Simulation summary

C guest atom in an interstitial hole of the asymmetric 64° (8 -9 1 12)/(3 2 -5 -18) grain boundary of A3 (hcp) Ru, 106 sites prescreened with a machine-learned potential, this one at rank 89 from the most stable, 0.8 solute atoms per square nanometre by r2SCAN (remark: not checked against measurements) => solute segregation energy with respect to the most stable solute site in bulk Ru (negative for attraction) 0.34 eV